DFT results

amorphous SiO$_{2}$ surface bearing 4.1 OH groups per nm², reaction O-H* + WF6 → O-WF5* + HF at a full inhibitor layer of bis(dimethylamino)dimethylsilane (bound by SiMe2(NMe2)2 + H* → SiC4H12N* + C2H7N; 2.1 per nm²), less one molecule per cell,, 1.45 nm² supercell, gas pressure 10 Pa | transition-state theory on optB88-vdW//r²SCAN+rVV10 (remark: not checked against measurements; one patch of a glass that a learned potential made; the reference layer relaxed to a lower form; the slab has a lower form; with estimated vibrations) | log10 of the net rate per site in s⁻¹ at 250 °C, for this reaction in the absence of competing ones: -6.3 | log10 of the net rate per site in s⁻¹ at 400 °C, for this reaction in the absence of competing ones: -5.0 | log10 of the net rate per site in s⁻¹ at 550 °C, for this reaction in the absence of competing ones: -4.2